Calculated properties

r2SCAN meta-GGA run on O vacancy close to the GaN(0001)/HfO2 interface, 2.5 Å deep in a-HfO2 on Ga-face GaN (0001), interface 1, 3 Hf neighbours, Fermi level at the GaN valence-band maximum, chemical potential from the O2 molecule (remark: one site in one model; a lower structure may be missing; not checked against measurements) finished: formation energy of the defect with charge q = +2 = -0.64 eV
HSE06 on r²SCAN geometries run on amorphous oxide of Ga and Zn in the atomic ratio 1:5, O atom (bonded to 4 Zn; 2.83 Å from the defect) at an O vacancy (charge +2; the missing O was bonded to 4 Zn; nearest metals Zn at 1.9 Å, Zn at 2.4 Å, Zn at 2.7 Å, Zn at 2.8 Å and Ga at 3.1 Å) (remark: such values missed their lab check; a learned potential made the glass; includes a lasting rearrangement of the glass) finished: ¹⁷O quadrupolar coupling constant C_Q = 4.59 MHz
rev-vdW-DF2//r²SCAN+rVV10 run on clean (0001) surface of ruthenium, reaction Ru(EtCp)2 → C14H17Ru* + H* (by C-H scission; Ru(EtCp)2 = bis(ethylcyclopentadienyl)ruthenium) at a full inhibitor layer of diethyl sulfide (bound by Et2S → C2H5S* + C2H5*; 2.5 per nm²), 1.57 nm² periodic slab model (remark: not checked against measurements; an unconfirmed saddle; the inhibitors move aside, over an unknown barrier) finished: transition-state energy referenced to the reactants at infinite separation = 0.91 eV, Ea from the adsorbed state = 1.62 eV, transition-state destabilization by the inhibitor (positive if raised), inhibited minus uninhibited surface at their respective best sites = 2.74 eV
r²SCAN+rVV10 run on vacuum-separated Hf0.5Zr0.5O2 (-111) slab containing 5 cation layers and constructed from the monoclinic structure (space group P21/c), interleaved Hf and Zr planes, top and bottom surfaces each with 1 H2O adsorbed per 44 Å² cell (remark: not checked against measurements; sensitive to the arrangement of H) finished: magnitude of the vacuum-level offset between the two faces = 0.57 eV, ionization energy shift with respect to the bare film (referenced to the bulk band edge, average of both faces) = -0.48 eV
HSE06 hybrid DFT run on Zr-for-S substitution in a freestanding 1T-phase ZrS2 monolayer (remark: the same atoms are lower as another defect; the spin is unsure; such sites, shapes and spins missed their lab check) finished: total magnetic moment (spin only) in charge state +2 = 2 μ_B, total magnetic moment (spin only) in charge state 0 = 0.0 μ_B
r2SCAN meta-GGA run on IGZO (InGaZnO4) (P2/m), defect pair of a nitrogen dopant on an oxygen site and a silicon dopant on a gallium site (N_O–Si_Ga), Ga and Zn ordered in rows, charge 0, C1 symmetry, local vibrational mode: the 3rd highest of 4, mainly a stretch of O-Si (remark: its lab check passed, but had no case like this) finished: vibrational frequency in the harmonic approximation = 795 cm-1, harmonic wavenumber for ²⁸Si → ³⁰Si isotopic substitution at the Si atom of the defect = 790 cm-1, localised-mode wavenumber in the harmonic approximation for ¹⁵N rather than ¹⁴N on the defect's N site = 794 cm-1, ¹⁸O-labelled mode wavenumber in the harmonic approximation (label replacing one ¹⁶O at 1.69 Å from the Si of the defect) = 760 cm-1
r2SCAN meta-GGA run on polar o-ZrO2 with 12.5% of the cations replaced by Y and 3.12% of the O sites left vacant as compensation, stress-free, one Zr28Y4O62 SQS, monodomain, 1 = long axis, 3 = polarization direction with fluorite as the nonpolar reference (remark: not checked against measurements; a more distorted form of the stress-free polar phase is lower) finished: 33 component of the piezoelectric stress tensor e = -0.84 C m⁻², 31 component of the piezoelectric stress tensor e = -0.59 C m⁻², 32 component of the piezoelectric stress tensor e = -1.20 C m⁻², 15 component of the piezoelectric stress tensor e = -0.02 C m⁻², 24 component of the piezoelectric stress tensor e = 0.76 C m⁻²
RPBE at r²SCAN's lattice run on alpha-quartz SiO2 (P3221), C on O's site next to P on Si's site, charge +1, C1 symmetry, atom: the defect's C, with 1 P and 1 Si as neighbours finished: Einstein frequency along the stiffest axis (all other atoms fixed) = 1008 cm-1
ωB97M-V//r²SCAN+rVV10 run on fluorinated monoclinic HfO2(-111), with 18.3 F per nm², reaction Hf(NH2)2* + 2 F* → Hf vacancy + HfF2(NH2)2(g) at a top Hf atom (originally bonded to already come out onto the surface, 6.3 Å from its site, and has 6 F), in a rebuilt form of the surface, 1.31 nm² cell (remark: not checked against measurements; the surface has many rebuilt forms, and lower ones may exist; the surface is metastable, as it has a lower form) finished: energy change on desorption of the etch product = 3.69 eV
detailed balance with unit sticking on optB88-vdW//rev-vdW-DF2 run on CH3I on the mixed cobalt/silicon-terminated CoSi2 (110) surface (remark: the same calculation in rev-vdW-DF2 missed its lab check on binding energies) finished: log10(k_des/s⁻¹) at 200 °C = 6.7, log10(k_des/s⁻¹) at 300 °C = 8.1, log10(k_des/s⁻¹) at 400 °C = 9.0
r²SCAN+rVV10 run on layered hexagonal (held flat) GaN with Zr on 6.25% of the cation sites and compensating vacancies on 2.08% of the cation sites, stress-free, one quasi-random Ga44Zr3N48 cell (remark: not checked against measurements) finished: energy relative to the wurtzite phase = 380.7 meV per formula unit
r2SCAN meta-GGA run on one excess Li atom in amorphous Si-rich silicon nitride (SiN) hydrogenated to 13 at.% H, charge q = +1, average of all cells (remark: the glass is a bond-switching model) finished: M_tot (initial state of migration) = 0 μ_B, distance between Li and the closest neighboring atom in the initial configuration for migration = 2.02 Å, strain energy of the glass in the initial state of migration = 0.41 eV